1. tetragonal AgNi3Co4 (space group P-4m2): MACE-MPA-0 (machine-learned potential) elastic constant C44 110.4 GPa, Poisson's ratio (Hill average) 0.293, longitudinal speed of sound in a polycrystal 5.664 km/s, transverse speed of sound in a polycrystal 3.067 km/s, elastic Debye temperature 446.9 K
2. Y3TaO7 (space group Cmcm), -1% biaxial strain in the (010) plane: r2SCAN theoretical band gap 3.99 eV
3. double perovskite TaLa2NaO6, +2.4% biaxial strain in the (100) plane, other dimensions held: r2SCAN mean distance to the nearest neighbour 2.122 Å, shortest distance from La to its first shell of neighbours 2.393 Å, longest distance from La to its first shell of neighbours 2.882 Å
4. cubic GaNiPdHf (space group F-43m): r2SCAN density of states within about 0.2 eV of the Fermi level 0.598 states/eV per atom, mean Fermi velocity 4.171 10⁵ m/s